Simulation summary

Q: What does DD-RSH-CAM give for a N substitutional on S (N(S)) in RhSF (P3m1)?
A: The E(+1/0) - E_VBM is 0.19 eV, the E_CBM - E(+1/0) is 2.20 eV, the E(0/-1) - E_VBM is 2.15 eV and the E_CBM - E(0/-1) is 0.24 eV.

Task: estimate the HSE06 result for Si on Be's site in BaBe2Si2O7 (Pmn21).
Answer: E(+2/0) - E_VBM 5.18 eV, E_CBM - E(+2/0) 2.46 eV, E(0/-2) - E_VBM 6.60 eV and E_CBM - E(0/-2) 1.04 eV